Computed values

| formula | system | functional | result |
|---|---|---|---|
| gaseous SbH2(NCO) | name: dihydrido(isocyanato)antimony | ωB97M-V without VV10//ωB97X-D3(BJ) | dipole moment 3.30 D |
| gaseous AuCl(SMe2) | - | PBE0-D3(BJ) | dipole moment 8.33 D; E_HOMO -7.05 eV; calculated ΔE_HOMO-LUMO 6.21 eV; ZPVE 207.4 kJ/mol; S°(298 K) 385 J/(mol K); calculated harmonic wavenumber of the strongest IR absorption band 1462 cm^-1 |
| gaseous TiCl3(OiPr) | name: trichloro(isopropoxo)titanium | ωB97M-V without VV10//ωB97X-D3(BJ) | dipole moment 4.08 D |
| gaseous Cu(iPrCp) | - | PBE0-D3(BJ) | dipole moment 2.04 D; E_HOMO -5.47 eV; calculated ΔE_HOMO-LUMO 3.36 eV; ZPVE 438.1 kJ/mol; S°(298 K) 406 J/(mol K); calculated harmonic wavenumber of the strongest IR absorption band 769 cm^-1 |
| gaseous WCl4(NMe2)2 | - | PBE0-D3(BJ) | dipole moment 0.04 D; E_HOMO -7.29 eV; calculated ΔE_HOMO-LUMO 3.52 eV; ZPVE 446.7 kJ/mol; S°(298 K) 561 J/(mol K); calculated harmonic wavenumber of the strongest IR absorption band 333 cm^-1 |
| single gas-phase pair of neutral Cl and I atoms | μ < 0 if I is δ−, lowest-energy electronic solution found | scalar-relativistic r²SCAN | dipole moment function μ(R) at R = 0.25 Å 4.02 D; dipole moment function μ(R) at R = 0.3 Å -0.56 D; dipole moment function μ(R) at R = 0.35 Å -3.62 D; dipole moment function μ(R) at R = 0.4 Å -3.73 D; dipole moment function μ(R) at R = 0.45 Å -3.67 D; dipole moment function μ(R) at R = 0.5 Å -3.26 D |
| an isolated pair of neutral He and Ir atoms | lowest electronic state found, positive if the Ir end is positive | scalar-relativistic r²SCAN | dipole moment function μ(R) at R = 2.4 Å -0.62 D; dipole moment function μ(R) at R = 2.6 Å -0.42 D; dipole moment function μ(R) at R = 2.8 Å -0.28 D |
| single gas-phase pair of neutral Nb and Au atoms | μ < 0 if Au is δ−, lowest-energy electronic solution found | scalar-relativistic r²SCAN | dipole moment function μ(R) at R = 1.4 Å -1.14 D; dipole moment function μ(R) at R = 1.5 Å -1.54 D; dipole moment function μ(R) at R = 1.6 Å -1.53 D; dipole moment function μ(R) at R = 1.8 Å -0.99 D; dipole moment function μ(R) at R = 2 Å -1.01 D; dipole moment function μ(R) at R = 2.2 Å -1.43 D |
| gaseous Co(CO)3(NO) | - | PBE0-D3(BJ) | dipole moment 0.15 D; E_HOMO -7.12 eV; calculated ΔE_HOMO-LUMO 5.08 eV; ZPVE 85.8 kJ/mol; S°(298 K) 400 J/(mol K); calculated harmonic wavenumber of the strongest IR absorption band 2138 cm^-1 |
| gaseous SiH4 | - | PBE0-D3(BJ) | dipole moment 0.00 D; E_HOMO -9.85 eV; calculated ΔE_HOMO-LUMO 9.75 eV; ZPVE 81.3 kJ/mol; S°(298 K) 205 J/(mol K); calculated harmonic wavenumber of the strongest IR absorption band 904 cm^-1 |
| single gas-phase pair of neutral Ru and Cd atoms | μ < 0 if Cd is δ−, lowest-energy electronic solution found | scalar-relativistic r²SCAN | dipole moment function μ(R) at R = 2.4 Å 0.00 D; dipole moment function μ(R) at R = 2.6 Å 0.15 D |
| gaseous Hf(NMe2)(OiPr)3 | - | PBE0-D3(BJ) | dipole moment 0.58 D; E_HOMO -5.96 eV; calculated ΔE_HOMO-LUMO 5.70 eV; ZPVE 983.3 kJ/mol; S°(298 K) 712 J/(mol K); calculated harmonic wavenumber of the strongest IR absorption band 1202 cm^-1 |
| gaseous Ga(OAc)3 | name: tris(acetato)gallium | ωB97M-V without VV10//ωB97X-D3(BJ) | dipole moment 0.14 D |
| gaseous AsI3 | name: arsenic triiodide | ωB97M-V without VV10//ωB97X-D3(BJ) | dipole moment 0.73 D |
| gaseous GaMe(Me-amd) | name: (N,N'-dimethylacetamidinato)(methyl)gallium | ωB97M-V without VV10//ωB97X-D3(BJ) | dipole moment 3.13 D |
| gaseous SiClI | name: chloroiodosilylene | ωB97M-V without VV10//ωB97X-D3(BJ) | dipole moment 0.97 D |
| gaseous CH3C(CH2)NH2 | - | PBE0-D3(BJ) | electric dipole moment 1.51 D; E_HOMO -5.95 eV; calculated E_LUMO − E_HOMO 5.69 eV; zero-point vibrational energy 255.4 kJ/mol; S°(298 K) 297 J/(mol K) |
| gaseous MoF5(NMe2) | - | PBE0-D3(BJ) | dipole moment 6.03 D; E_HOMO -8.41 eV; calculated ΔE_HOMO-LUMO 3.82 eV; ZPVE 245.8 kJ/mol; S°(298 K) 448 J/(mol K); calculated harmonic wavenumber of the strongest IR absorption band 703 cm^-1 |
| gaseous ZrF4(thf) | name: tetrafluoro(tetrahydrofuran)zirconium | ωB97M-V without VV10//ωB97X-D3(BJ) | dipole moment 6.60 D |
| gaseous BH2(AsH3) | name: (arsine)dihydridoboron | ωB97M-V without VV10//ωB97X-D3(BJ) | dipole moment 3.38 D |
| gaseous Ga(C3H9Sb)Cl3 (C3H9Sb has SMILES [CH3][Sb]([CH3])[CH3]) | from the crystal with space group Pnma, 4 formula units per primitive cell | rev-vdW-DF2 | dipole moment 8.18 D; lowest harmonic frequency ω_min 7 cm^-1; mean Ga-Cl bond length 2.174 angstrom; mean Ga-Sb bond length 2.699 angstrom |
| gaseous WF4Cl2 | name: dichlorotetrafluorotungsten | ωB97M-V without VV10//ωB97X-D3(BJ) | dipole moment 0.00 D |
| gaseous WOCl3 | - | PBE0-D3(BJ) | electric dipole moment 1.32 D; E_HOMO -6.50 eV; calculated E_LUMO − E_HOMO 2.83 eV; zero-point vibrational energy 17.6 kJ/mol; S°(298 K) 380 J/(mol K) |
| gaseous Ru(C5H5)(CO)2I | from the crystal with space group P21/c, 4 formula units per primitive cell, an ordered model of a disordered crystal | rev-vdW-DF2 | dipole moment 5.96 D; lowest harmonic frequency ω_min 26 cm^-1; mean Ru-I bond length 2.712 angstrom; mean Ru-C bond length 2.148 angstrom |